Calculated properties

When Li2In2TeS3 (space group C2, No. 5) is calculated with r2SCAN+rVV10, the electron effective mass is 0.31 m0.
We ran r²SCAN on Gd3OsO7 (space group Amm2, No. 38) and found that its electron effective mass is 1.10 m0.
When AuScO2 (space group R-3m, No. 166) is calculated with r²SCAN, the electron effective mass is 0.64 m0.
We ran r²SCAN on NaTlTiF6 (space group P312, No. 149) and found that its electron effective mass is 30.00 m0.
We ran r2SCAN+rVV10 on ScInSe2 (space group R-3m) and found that its electron effective mass is 0.93 m0.
We ran r²SCAN on HfFeRuGe (space group F-43m, No. 216) and found that its electron effective mass is 1.20 m0.
We ran r²SCAN on CoSbS (space group P213) and found that its electron effective mass is 2.70 m0.
We ran r²SCAN on double perovskite Ba2LuBiO6 and found that its electron effective mass is 0.34 m0.
We ran r2SCAN+rVV10 on K2YAcSe4 (space group P2/m, No. 10) and found that its electron effective mass is 0.60 m0.
We ran r²SCAN on Li3CuO2 (space group Ibam) and found that its electron effective mass is 1.00 m0.
When C9H4Ag2N2O3 (space group C2/c, No. 15) is calculated with r2SCAN+rVV10, the electron effective mass is 1.10 m0.
When Cs2CuAuBr2Cl4 (space group I4/mmm, No. 139) is calculated with r2SCAN+rVV10, the electron effective mass is 0.38 m0.
We ran r2SCAN+rVV10 on Tl2Cd(CO3)2 (space group R-3m, No. 166) and found that its electron effective mass is 0.62 m0.
We ran r2SCAN+U+rVV10 on WO3N2H4 (space group P3_221, No. 154) and found that its electron effective mass is 2.00 m0.
We ran r2SCAN+rVV10 on Na3Cr2SbTe6 (space group C2/m, No. 12) and found that its electron effective mass is 0.55 m0.
When Bi5O7I (space group Ibca) is calculated with r2SCAN+rVV10, the electron effective mass is 1.00 m0.